- gas-phase dissociation Ni(MeCp)H → Ni(MeCp) + H: ωB97M-V//ωB97X-D3(BJ) (remark: not checked against measurements) bond strength (BDE, 0 K) 2.82 eV
- cleavage of the Ta(OH)–O bond in gas-phase TaO(OH): r2SCAN-D4//ωB97X-D3(BJ) (remark: not checked against measurements) bond strength (BDE, 0 K) 8.53 eV
- gas-phase dissociation Rh(thd)(CO)2 → Rh(thd)(CO) + CO, thd: 2,2,6,6-tetramethyl-3,5-heptanedionato: ωB97M-V//ωB97X-D3(BJ) (remark: not checked against measurements) bond strength (BDE, 0 K) 2.03 eV
- gas-phase dissociation Hhfac → hfac + H, parent molecule: hexafluoroacetylacetone (enol), hfac: the neutral radical of the hexafluoroacetylacetonato ligand: PBE0-D3(BJ)//ωB97X-D3(BJ) (remark: not checked against measurements) bond strength (BDE, 0 K) 4.14 eV